Computed values

r2SCAN meta-GGA predicts that tetragonal Sc₅Mg₂Rh₂Cu (space group P4/mbm, No. 127) has a width of the hyperbolic frequency range of 0.00 eV and a mean interband ε″ (800–2500 nm) of 36.
r2SCAN meta-GGA gives Ba4MgAg3 (space group Pmm2) a partial DOS of Ba 5d states at E_F per eV and Ba atom of 0.97 and a partial DOS of Ag 4d states at E_F per eV and Ag atom of 0.025.
r2SCAN shifted to the HSE06 gap gives monoclinic SrP₇ (space group P2₁/c, No. 14) a static refractive index n(0) of 3.04, an ε_inf of 9.26, an optical constant n at 589 nm of 3.70, a birefringence in the long-wavelength limit of 0.394, a birefringence at a wavelength of 589 nm of 0.853 and an absorption threshold for vertical transitions at α = 1 μm⁻¹ of 2.05 eV.
r2SCAN+rVV10 gives tetragonal CsNa₂PS₄ (space group I-42m, No. 121) a cell volume per atom of 26.7 Å³/atom.
r2SCAN meta-GGA gives orthorhombic TmAl (space group Pbcm, No. 57) a (ρλ)_max (worst transport axis) of 39.9 ×10⁻¹⁶ Ω m².
r2SCAN+U predicts that tetragonal Sr₂MnCrO₆ (space group P4/mmm, No. 123) has an interband part of Im ε(ω) at a photon energy of 0.5 eV of 0.35, an interband part of Im ε(ω) at a photon energy of 0.75 eV of 3.5, an interband part of Im ε(ω) at a photon energy of 1 eV of 3.2, an interband part of Im ε(ω) at a photon energy of 1.25 eV of 1.8, an interband part of Im ε(ω) at a photon energy of 1.5 eV of 1.9 and an interband part of Im ε(ω) at a photon energy of 2 eV of 2.8.
r2SCAN+U gives monoclinic Li₃MnRhO₆ (space group C2, No. 5) a μ_Mn of 2.62 μB and a μ_Rh of -0.87 μB.
r2SCAN meta-GGA predicts that hexagonal PaNi₂H₆ (space group P6/mmm, No. 191) has an interband part of Im ε(ω) at a photon energy of 0.5 eV of 22, an interband part of Im ε(ω) at a photon energy of 0.75 eV of 16, an interband part of Im ε(ω) at a photon energy of 1 eV of 17, an interband part of Im ε(ω) at a photon energy of 1.25 eV of 13, an interband part of Im ε(ω) at a photon energy of 1.5 eV of 10 and an interband part of Im ε(ω) at a photon energy of 2 eV of 11.